Simulation summary

Task: estimate the harmonic transition-state theory on RPBE//rev-vdW-DF2 result for the reaction Ru(CH3C(CH2)CH3)Cl3* → RuCl3* + CH3C(CH2)CH3* on Al-terminated RuAl(100) (remark: a bond is so stretched that an adsorbate may be little more than its pieces; only an estimate, as no saddle converged).
Answer: log10(k_rev/s⁻¹) at 300 °C, per site at unit coverages 11.3

Task: estimate the ωB97M-V/SMD//B3LYP-D4 result for Ge-Si bond oxidation in SiGe (modeled as a Ge(SiH₃)₂F-SiH₃ cluster) by peracetic acid (PAA) in aqueous solution (1 M etchant, +3 explicit H2O, multi-step oxidation) (remark: this method missed its lab check).
Answer: Gibbs free energy of the reactant complex relative to the separated reactants at 25 °C 17.6 kJ/mol, G_rel of the Si–O bond-forming, H-transfer transition state TS1 (25 °C, zero at separated reactants) 73.8 kJ/mol, ΔG (separated reactants → intermediate, bond uncleaved, T = 25 °C) 73.5 kJ/mol, Gibbs energy of the second transition state relative to the separated reactants (Ge-O forms, Ge-Si breaks, O-O breaks and H transfer, 25 °C) 84.9 kJ/mol and Gibbs free energy of the product complex relative to the separated reactants at 25 °C -430.3 kJ/mol

Q: What does DFT (LDA) give for tetragonal (P42/nmc) HfO2 with Ce on 6.25% of the cation sites (clamped to the polar phase's (111) plane at -3% biaxial strain, in its own lowest orientation, one quasi-random Hf30Ce2O64 cell) (remark: the same calculation in r2SCAN+rVV10 missed its lab check; the tetragonal cell is distorted, and is tetragonal only on average)?
A: The film energy relative to the polar orthorhombic phase (Pca2_1) film is -33.3 meV per formula unit.

Q: What does HSE06 on r²SCAN geometries give for an O atom (bonded to 2 In and 1 Ga at 1.88 to 2.16 Å) in InGaZnO₄ (amorphous, low density, 5.53 g/cm³) (undefected host, quenched structure no. 8) (remark: such values missed their lab check; a learned potential made the glass)?
A: The ¹⁷O quadrupole coupling constant (C_Q) is 7.10 MHz.

Task: estimate the r²SCAN molecular dynamics result for the recoil ejection of SiCl3 from the surface of dimerized Si(100) (2×1) precovered with one H per dimer atom and loaded with an additional 5.1 HCl per nm² (T = 0 K, supercell area 1.18 nm², one trajectory following a 4.402 eV outward normal recoil of the whole SiCl₃ species, with its Si atom 1.07 Å deeper than the topmost atom and 1 Si–Si bond to the surface).
Answer: max. displacement in the slab as the SiCl₃ group gets clear 0.86 Å

Task: estimate the hybrid DFT (HSE06) result for oxygen vacancy (V_O) in amorphous indium gallium zinc oxide with In:Ga:Zn = 1:2:1 (structure 3, 171 atoms per cell) (remark: a learned potential made the glass; not checked against measurements; the highest saddle's energy is only estimated; corrected for the glass's own relaxation).
Answer: long-range E_m from the lowest-energy site in the +2 charge state 1.57 eV

Task: estimate the HSE06 on r²SCAN+rVV10 geometries result for monoclinic (P21/c) ZrO₂ with Al on 6.25% and Ga on 6.25% of cation sites and compensating vacancies on 3.12% of O sites (stress-free, Zr₂₈Al₂Ga₂O₆₂ SQS supercell, one configuration) (remark: not checked against measurements).
Answer: calculated energy gap (counting any defect levels) 5.24 eV

Task: estimate the rev-vdW-DF2 result for the TS for inward diffusion of O at Ir(111) (6 O adatoms per cell (10.3 per nm²), the least tightly bound one between its lowest-energy adsorbed and absorbed (up to 2.15 Å deep) states, the rest staying on the surface) (remark: the saddle leads to a state with a displaced host atom).
Answer: lower of the two O vibrational frequencies perpendicular to the path (host atoms fixed) 499 cm-1 and ν_⊥(O) (higher of two modes perpendicular to the path, fixed host) 633 cm-1

Q: What does B2GP-PLYP-D3(BJ)//ωB97X-D3(BJ) give for the gas-phase dissociative electron attachment e⁻ + MgH(vinyl) → Mg(vinyl)⁻ + H (remark: not checked against measurements)?
A: The thermochemical reaction threshold ΔE(0 K) is 1.96 eV.

Q: What does RPBE//rev-vdW-DF2 give for Ni(CH3CH(CH3)NCHCHNC(CH3)CH3)(iPr-dad) adsorbed on Ni/Si-terminated NiSi(111) (iPr-dad: 1,4-diisopropyl-1,4-diazabutadiene) (remark: the same calculation in rev-vdW-DF2 missed its lab check)?
A: The E_form using solid Ni and CH₄, NH₃ and H₂ gases as references is 18.69 eV.

Task: estimate the transition-state theory with Eckart tunneling on ωB97M-V//ωB97X-D3(BJ) result for the gas-phase silylation ZrCl4 + SiH4 → Zr(SiH3)Cl3 + HCl (remark: not checked against measurements).
Answer: log10(k_∞/cm³ molecule⁻¹ s⁻¹) at 100 °C -40.6, log10(k_∞/cm³ molecule⁻¹ s⁻¹) at 200 °C -34.5, log10(k_∞/cm³ molecule⁻¹ s⁻¹) at 300 °C -30.5 and log10(k_∞/cm³ molecule⁻¹ s⁻¹) at 400 °C -27.7

Q: What does a collision-limit estimate on PBE0-D3(BJ) with Lindemann falloff give for the gas-phase reaction CH3C(CH2)CH3 → CH3CCH2 + CH3 (remark: not checked against measurements)?
A: The log10 of the upper limit to the rate constant in s⁻¹ at 300 °C in 100 Pa of N₂ is -17.5.

Task: estimate the DFT (r2SCAN) result for an O atom (bonded to 3 In and 1 Ga at 1.88 to 2.48 Å) in amorphous In-Ga-Zn oxide (In:Ga:Zn = 2:2:1) (defect-free, quenched sample 3) (remark: such values missed their lab check; a learned potential made the glass).
Answer: ¹⁷O quadrupole coupling constant (C_Q) 3.07 MHz and asymmetry η_Q of the quadrupole coupling tensor 0.83

Task: estimate the DFT (r2SCAN) result for S substituting for Cu at the metastable form of the coincidence interface of Al-terminated θ-CuAl2(001) with Ta-terminated WC-type TaN(0001) (Cu-site substitutional solute 2.2 Å off the interface plane, 1 solute per 1.08 nm², 3:15 surface-cell ratio, 15° in-plane rotation, TaN under 0.1% and -3.7% strain) (remark: not checked against measurements; an idealized interface, with no sites tried inside the TaN; the clean interface may be only metastable; the solute relaxes over 1 Å off that site).
Answer: E_seg relative to a substitutional site in bulk CuAl₂ (negative if bound) -1.26 eV

Task: estimate the DFT (r2SCAN) result for As on Ga's site with added H near the interface of Al2O3 on As-terminated In0.5Ga0.5As(001) (top interface Al₂O₃/In₀.₅Ga₀.₅As(001) with As termination, no. 1, 8.3 Å on the In₀.₅Ga₀.₅As side) (remark: one site in one model; one charge is only metastable; the passivant doesn't stay bonded at the defect; the same calculation in HSE06 missed its lab check).
Answer: ε(+1/0) − E_VBM, In₀.₅Ga₀.₅As 0.51 eV and ε(+1/-1) − E_VBM, In₀.₅Ga₀.₅As 0.45 eV

Task: estimate the DFT (r2SCAN) result for an In atom (bonded to 5 O; 2.56 Å from the defect) at interstitial H (charge -1; as a hydroxyl; nearest metals In at 2.5 Å, Zn at 2.5 Å, In at 2.6 Å, In at 2.6 Å and Zn at 2.7 Å) in amorphous In-Ga-Zn oxide (In:Ga:Zn = 2:1:1) (remark: not checked against measurements; a learned potential made the glass; metals trap two of the electrons, and in HSE06 such forms are almost never as stable as charge +1; without the cell's charged background, about 0.2 eV higher per unit of positive charge; with the core hole its sign may differ).
Answer: ΔE_B(In 1s, initial state) with respect to the pristine-film In average -0.08 eV and initial-state In 1s core-level shift (CLS) from the same atom's binding energy in the pristine structure -0.17 eV

Q: What does DFT-PBEsol give for Ru/β-Si₃N₄(0001) (single adatom, clean surface) (remark: the same calculation in r2SCAN+rVV10 missed its lab check on metal adatoms; the surface is metastable, as it has a lower form)?
A: The adsorption energy relative to the free atom (negative = bound) is -6.132 eV.

Task: estimate the DFT (r2SCAN) result for an O atom (neighbours Ga at 1.83 Å (which has 4 O), Zn at 2.00 Å (4 O), Zn at 2.04 Å (4 O), Ga at 2.21 Å (4 O); 3.37 Å from the defect) at an O vacancy (charge +1; the missing O was bonded to 2 Ga and 1 Zn; nearest metals Ga at 1.8 Å, Zn at 2.0 Å, Ga at 2.7 Å, Ga at 3.5 Å and Ga at 3.6 Å) in amorphous GaZnO_x (Ga/Zn = 1/1) (remark: a learned potential made the glass; this form is never the stable one in HSE06).
Answer: local s spin magnetization inside the PAW sphere 0.005 electrons and α minus β p-electron population in the atom's PAW sphere 0.039 electrons

Task: estimate the ωB97M-V//ωB97X-D3(BJ) result for the gas-phase dissociation Si(OH)3(OMe) → Si(OH)3 + OCH3 (remark: not checked against measurements).
Answer: bond strength (BDE, 0 K) 5.32 eV

Task: estimate the r²SCAN+rVV10 result for the reaction Hf(NMe2)4 → C8H23HfN4* + H* (by C-H scission; Hf(NMe2)4 = tetrakis(dimethylamido)hafnium) at a full inhibitor layer of benzotriazole (bound by benzotriazole → C6H5N3*; 2.0 per nm²), less one molecule per cell, on pristine W(110) (cell footprint 1.48 nm²).
Answer: TS bond length of the reacting C–H pair 1.46 Å, TS bond length of the reacting H–W pair 1.81 Å and TS bond length of the reacting C–W pair 2.46 Å

Task: estimate the r²SCAN+rVV10 result for the reaction SnCl4 → SnCl3* + Cl* on Ge(100)-(2×1), with one H on each dimer atom (1.28 nm² cell).
Answer: final-state (FS) bond length of the new Sn–Ge bond 2.61 Å and final-state (FS) bond length of the new Cl–Ge bond 2.20 Å

Task: estimate the DFT (r2SCAN) result for Si occupying one C site near the interface between (11-20)-oriented 4H-SiC and its SiO₂ overlayer (0.3 Å into the 4H-SiC from interface 2, at a site bonded to 1 O + 3 Si, Fermi level at the VBM of 4H-SiC, against Si and graphite) (remark: one site in one model; includes a wider rearrangement of the stack; its depth differs with its charge; not checked against measurements).
Answer: ΔE_f, charge state +2 -0.33 eV and ΔE_f, charge state -1 4.71 eV

Task: estimate the r²SCAN+rVV10 result for an O atom (bonded to C, and to Al of the surface) of intact adsorbed acetic acid on amorphous Al₂O₃ bearing 7.2 OH groups per square nanometer (0.90 nm⁻² coverage) (remark: one small patch, and a learned potential made the glass; the surface is metastable, as it has a lower form).
Answer: O–C bond length 1.25 Å, distance from adsorbate O to the bonded surface Al atom 1.90 Å and z coordinate relative to the highest non-hydrogen atom of the slab without adsorbate 0.0 Å

Task: estimate the DFT (r2SCAN) result for tin replacing silicon in orthorhombic Si₂N₂O (space group No. 36) (charge state 0) (remark: such values missed their lab check; the frozen core may make Si's shifts 10 to 20% too large).
Answer: initial-state Si 2p core-level binding energy shift relative to the pristine crystal, averaged over 3 atoms at 3.1 Å from the defect center (lower value of 2 inequivalent site types at that distance) -0.10 eV, mean Si 2p BE shift vs. defect-free bulk in the initial-state approximation (2 atoms 3.1 Å from the defect centre, higher-valued of 2 groups at this distance) -0.05 eV, silicon 2p initial-state core-level shift (CLS) in binding energy with respect to the pristine crystal, for the one atom with the lower value among 2 inequivalent types 3.2 Å from the center of the defect -0.22 eV, initial-state Si 2p core-level binding energy shift relative to the pristine crystal for an atom 3.2 Å from the defect center (higher value of 2 inequivalent site types at that distance) -0.05 eV and initial-state Si 2p core-level shift ΔE_B with respect to the perfect crystal for the atom at 4.5 Å from the defect centre 0.09 eV